DFT results

- B-type Sm₂O₃: r2SCANh (remark: 4f levels left out) calculated direct gap Eg^dir 5.23 eV [observed: Sm2O3 (B-form, C2/m): optical gap 5.04 eV (film, 298 K, UV absorption edge)]
- CoBaO₂ in P3₁21, no. 152: r2SCAN+U net magnetization 0.00 μ_B/atom